{"formula": "Ag2Cl3Na", "sg": "I4/mmm", "xc": "PET-OMat-S+D3(BJ) (machine-learned potential)", "C44 [GPa]": 8.18, "Poisson's ratio νH in the Hill approximation": 0.374, "longitudinal sound speed in the polycrystalline material [km s⁻¹]": 3.583, "polycrystalline transverse sound velocity [km s⁻¹]": 1.605, "θD from the mean sound velocity [K]": 195.2}